{"compound": "amorphous phase of In-Ga-Zn-O with 3:1:2 cation stoichiometry", "system": "In atom (bonded to 5 O; 3.98 Å from the defect) at interstitial H (charge -1; as a hydroxyl; nearest metals In at 2.4 Å, In at 2.5 Å, Ga at 2.6 Å, Zn at 2.7 Å and Zn at 2.8 Å)", "method": "r2SCAN meta-GGA", "remark": "not checked against measurements; a learned potential made the glass; metals trap two of the electrons, and in HSE06 such forms are almost never as stable as charge +1; without the cell's charged background, about 0.2 eV higher per unit of positive charge; with the core hole its sign may differ", "In 1s binding energy shift in the initial-state approximation, relative to the In mean in the pristine film [eV]": -0.07, "defect-induced initial-state shift in the In 1s binding energy of the same atom [eV]": -0.20}
{"compound": "amorphous In-Ga-Zn oxide (In:Ga:Zn = 2:1:1)", "system": "In atom (bonded to 5 O; 3.12 Å from the defect) at interstitial H (charge -1; as H on metal; nearest metals Ga at 1.9 Å, In at 2.0 Å, Zn at 2.5 Å, In at 3.0 Å and In at 3.1 Å)", "method": "r2SCAN meta-GGA", "remark": "not checked against measurements; a learned potential made the glass; usually not the lowest form at this charge; without the cell's charged background, about 0.2 eV higher per unit of positive charge; with the core hole its sign may differ", "In 1s binding energy shift in the initial-state approximation, relative to the In mean in the pristine film [eV]": 0.20, "defect-induced initial-state shift in the In 1s binding energy of the same atom [eV]": -0.07}